First-principles data

At the r2SCAN+rVV10 with HSE06 band edges level, the CuNbO3 (110)/TeO2 (101) heterojunction shows a valence band offset ΔEv (positive if lower in TeO2) of 1.08 eV and a conduction band offset ΔEc (positive if lower in TeO2) of -0.805 eV. According to r2SCAN+rVV10 with HSE06 band edges, the Ag3AsS4 (010)/CuInS2 (101) heterojunction has a valence band offset ΔEv (positive if lower in CuInS2) of -0.159 eV and a conduction band offset ΔEc (positive if lower in CuInS2) of 0.241 eV. At the r2SCAN+rVV10 with HSE06 band edges level, the KSmS2 (10-11)/CuGaS2 (110) heterojunction (remark: 4f levels left out) shows a valence band offset ΔEv (positive if lower in CuGaS2) of -0.575 eV and a conduction band offset ΔEc (positive if lower in CuGaS2) of 0.332 eV. At the r2SCAN+rVV10 with HSE06 band edges level, the FeP2 (010)/CuAlSe2 (103) heterojunction shows a valence band offset ΔEv (positive if lower in CuAlSe2) of -0.262 eV and a conduction band offset ΔEc (positive if lower in CuAlSe2) of -0.958 eV.